Simulation summary

wurtzite BeO, vacancy–vacancy defect pair (VBe–VO), charge -2, atom: Be with 3 O at 1.69 to 1.71 Å, 1.5 Å from the defect | r2SCAN ΔSCF (remark: such values missed their lab check, which had only other elements) | Be 1s core-electron binding energy shift (ΔCEBE) relative to the pristine lattice -2.05 eV | Be 1s initial-state CLS vs. defect-free bulk -1.16 eV | core-hole screening component of the beryllium 1s XPS chemical shift vs. the defect-free crystal -0.89 eV